Calculated properties

According to GW (G0W0 from r²SCAN), Sr2AsCl (R-3m) has a calculated VBM–CBM gap of 2.25 eV.
According to DFT-HSE06, the (100) facet of Fe₇Si (I4/mmm) (thickness t = 5.9 Å) has a calculated VBM–CBM gap of 0.00 eV.
According to DFT-HSE06, the (110) facet of AgZr₄Hf (P4/mmm) (thickness t = 8.8 Å) has a calculated VBM–CBM gap of 0.00 eV.
At the mBEEF level, ZnCo₂Y₃ (P4/mmm) shows a calculated VBM–CBM gap of 0.00 eV.
According to DFT-HSE06, the (001) facet of RhLaBN (P4/nmm) (thickness t = 14.9 Å) has a calculated VBM–CBM gap of 0.00 eV.
At the DFT-HSE06 level, the (010) facet of AlAuS₂ (P2/c) (thickness t = 7.1 Å) shows a calculated VBM–CBM gap of 2.66 eV.
At the DFT-PBEsol level, NiTaSi (R-3m) shows a calculated VBM–CBM gap of 0.00 eV.
At the PBEsol+DMFT level, IrCo₅Ti₆ (Immm) shows a calculated VBM–CBM gap of 0.00 eV.
According to HSE12, the (110) facet of Al₂Sr₃Ge₄ (C2/m) (thickness t = 11.8 Å) has a calculated VBM–CBM gap of 0.00 eV.
At the DFT-PBEsol level, the (100) facet of Ir₃Se₂Te₄ (C2/m) (thickness t = 9.7 Å) shows a calculated VBM–CBM gap of 0.00 eV.
At the vdW-DF-cx level, the (100) facet of FeRuLaSi₂ (I-4m2) (thickness t = 8.2 Å) shows a calculated VBM–CBM gap of 0.00 eV.
According to TPSS, Hg₃MgO₂S₂ (C2) has a calculated VBM–CBM gap of 0.00 eV.